First-principles data

Task: estimate the SevenNet-l3i5 (machine-learned potential) result for ScZr5N6 [C2/m] (remark: without LO-TO splitting).
Answer: highest Γ-point phonon frequency 468 cm-1

Q: What does r²SCAN+D3(BJ)-ATM give for the (10-10) surface plane of Mg3Ir2CuIn3 [P-62m] (6.6-Å-thick slab)?
A: The near-Fermi-level density of states (DOS, window half-width ≈ 0.2 eV) is 0.418 states/eV per atom.